interstitial H in amorphous In-W oxide (In:W = 14:1), 156-atom sample no. 3, Fermi level at the conduction band minimum, against ½H2 / DD-PBE0 (remark: a learned potential made the glass; the activation energy is too high, to judge by measurements on In-Ga-Zn oxides) / combined formation (lowest) and long-range migration energy, E_f + E_b, in the +1 charge state 0.07 eV